Computed values

At the AM05 level, Sn3Si4C3 [R3m] (biaxially strained by +1% in the (0001) plane) (remark: doubtful) shows a density of electronic states g(E) within roughly 0.2 eV on either side of the Fermi level of 0.169 states/eV per atom.
At the HSE12s level, Pt7Ni2 [P-31m] shows a density of electronic states g(E) within roughly 0.2 eV on either side of the Fermi level of 0.448 states/eV per atom, a degree of spin polarisation around E_F of -23.39 % and a max. atomic spin moment m_s of 1.642 μ_B.